DFT results

| compound | symmetry | functional | result |
|---|---|---|---|
| tetragonal TlCuSi2As4 | #82 | hybrid DFT (HSE06) | volume 22.6 Å³ per atom |
| monoclinic SnLi2GeO4 | #8 | DFT-PBEsol | formation energy -1.78 eV per atom |
| orthorhombic CoTcTi | #46 | DFT (r2SCAN) | formation energy -0.19 eV per atom |
| Y5In3 | P63/mcm | DFT (r2SCAN) | spin polarisation of the current, negative for the minority spin 0.0 %; lowest plasma frequency of any direction 1.61 eV; highest plasma frequency of any direction 1.65 eV; resistivity times mean free path 33.1 10⁻¹⁶ Ω m²; resistivity times mean free path, along the best axis 30.6 10⁻¹⁶ Ω m²; resistivity times mean free path, along the worst axis 34.5 10⁻¹⁶ Ω m² |